Simulation summary

[HSE06] cubic C (Fd-3m, #227), substitutional yttrium atom (YC), charge +2, spin 3/2, about C3v symmetry, nucleus: C with 4 C at 1.52 to 1.55 Å, 2.21 Å from the atom with the most spin, mean of 3 alike (remark: the ground state is unsure): isotropic HFCC for ¹³C = 8.80 MHz, axial component b of the carbon-13 hyperfine tensor (A∥ = a + 2b) = 1.61 MHz, Voronoi spin population of the atom = 0.035 electrons, atomic s spin population ρs (PAW sphere) = 0.004 electrons, p-orbital spin population in the atom's PAW sphere = 0.020 electrons
[DD-PBE0 on HSE06 geometries] 4H-SiC, gallium-sulfur pair (GaSi–SC), 4H polytype, charge 0, spin 1/2, on the hexagonal site of C and the hexagonal site of Si, about C1 symmetry, nucleus: C with 4 Si at 1.87 to 1.90 Å, 4.52 Å from the atom with the most spin (remark: may not be the lowest state of this charge; the cell is far too small for this state; sensitive to the k-mesh; rough, as it's sensitive to the k-mesh): isotropic HFCC for ¹³C = 35.2 MHz, axial component b of the carbon-13 hyperfine tensor (A∥ = a + 2b) = 0.59 MHz